Simulation summary

r²SCAN predicts that the neutral Hf vacancy (V_Hf) (next to 4 Au, 6 Hf and 3 Zn) in Au1 Hf4 Zn3 (Pmm2, No. 25) (32 atoms per supercell) has a mean outward relaxation of the nearest neighbours around the defect of -0.011 Å and a maximum host-atom displacement of 0.141 Å.
WC predicts that Ga2 S1 Se1 Te1 (Cc, No. 9) has a formation energy of -0.52 eV per atom.
r²SCAN gives the (100) CuAl2-type iron digermanide surface (thickness t = 8.7 Å) an electron work function of 4.87 eV.
HISS predicts that the (010) Ge1 Pt1 Te1 surface (Pca21, No. 29) (thickness t = 18.9 Å) has a calculated E_gap of 0.38 eV.
HSE06 gives a neutral As antisite on the Sb site (As_Sb) in ordered AlP0.5As0.25Sb0.25 (P3m1, No. 156) (72 atoms per supercell) a calculated largest gap near E_F of 1.224 eV and a calculated E_LUMO − E_HOMO of 1.224 eV.
SG4 predicts that Ag1 Sc1 Zn2 (F-43m, No. 216) has a density of states within about 0.4 eV of the Fermi energy of 0.420 states/eV per atom.
r²SCAN predicts that the (100) Cu1 Ga1 Pt2 surface (I4/mmm, No. 139) (thickness t = 7.9 Å) has a surface energy per unit area of 1.81 J/m2.
PBEsol gives Co2 Fe3 Ni4 Ru5 (Amm2, No. 38) (remark: doubtful) a density of states within about 0.4 eV of the Fermi energy of 1.299 states/eV per atom, a spin polarisation of the electronic states near the Fermi level of -4.60 % and a largest atomic spin magnetic moment of 2.226 Bohr magnetons.
PBEsol gives CoTe2 (C2/m) a density of states within about 0.2 eV of the Fermi energy of 0.438 states/eV per atom.
r²SCAN gives Mg3Ga2SnO8 (Cm) a lattice parameter a of 16.95 Å, a unit-cell edge length b of 3.275 Å and a length of lattice vector c of 5.658 Å.
HSEsol predicts that Sb at the Si position (Sb_Si) in LiGaSi2O6 clinopyroxene (C2/c, No. 15) (substitution level 1/8) has a calculated largest gap near E_F of 2.252 eV, a calculated E_LUMO − E_HOMO of 1.720 eV, a cell spin magnetic moment of 1 Bohr magnetons and a largest atomic spin magnetic moment of 0.238 Bohr magnetons.
HSE06 predicts that Ag2 B1 Pd6 (Fm-3m, No. 225) has a calculated E_gap of 0.00 eV.
r²SCAN+rVV10 gives the (010) C3 Cr1 Ta1 Zr1 surface (Imm2, No. 44) (thickness t = 8.9 Å) a density of states within about 0.2 eV of the Fermi energy of 0.321 states/eV per atom, a spin polarisation of the electronic states near the Fermi level of 45.00 % and a largest atomic spin magnetic moment of 2.395 Bohr magnetons.
PBEsol predicts that Co3 Fe1 (R-3m, No. 166) has a density of states within about 0.4 eV of the Fermi energy of 1.240 states/eV per atom, a spin polarisation of the electronic states near the Fermi level of -36.35 % and a largest atomic spin magnetic moment of 2.216 Bohr magnetons.
PBEsol gives Ti6CoCu5 (C2/m) (remark: without LO-TO splitting) a highest-frequency Γ mode without LO–TO splitting of 279 cm-1.
HISS predicts that a (100) surface slab of Cu1 Ir1 (film thickness ~11 Å, {111}-oriented with respect to the parent cubic axes) has a density of states within about 0.2 eV of the Fermi energy of 0.703 states/eV per atom.
OFR2 predicts that the neutral Se vacancy (V_Se) (4-fold site) in Co9 Se8 (I4/mmm, No. 139) (supercell of 34 atoms, under selenium-rich conditions) (remark: doubtful: it includes the strain energy of another functional's geometry) has a formation energy of 3.78 eV.
MS1 gives Bi at the Ge position (Bi_Ge) (site 1 of 7) in Ge7 Sn5 (P3m1, No. 156) (substitution level 1/21) (remark: doubtful: it includes the strain energy of another functional's geometry) a substitution energy of 0.53 eV.
r²SCAN+D4 predicts that Cd at the In position (Cd_In) in Al1 Ga1 In1 N3 (Cc, No. 9) (substitution level 1/6) has a cell spin magnetic moment of 0.980 Bohr magnetons and a largest atomic spin magnetic moment of 0.158 Bohr magnetons.
PBEsol predicts that Zn at the In position (Zn_In) in Ag3 In1 (C2/m, No. 12) (substitution level 1/8) has a density of states within about 0.4 eV of the Fermi energy of 0.302 states/eV per atom.
HSE06 gives ordered CdS0.6Se0.4 (Imm2, No. 44) a calculated E_gap of 1.67 eV.
PBEsol predicts that Fe1 Zn1 (P4/mmm, No. 123) has a density of states within about 0.2 eV of the Fermi energy of 0.477 states/eV per atom, an average band velocity magnitude at E_F of 4.691 10⁵ m/s, a spin polarisation of the electronic states near the Fermi level of -31.34 % and a largest atomic spin magnetic moment of 2.339 Bohr magnetons.
PBEsol predicts that Ag1 Cu2 I4 (C2, No. 5) has a calculated E_gap of 0.00 eV.
PBEsol+D3(BJ) gives Li1 Na2 P1 Se4 (I-4, No. 82) (remark: doubtful: it includes the strain energy of another functional's geometry) a formation energy of -0.71 eV per atom.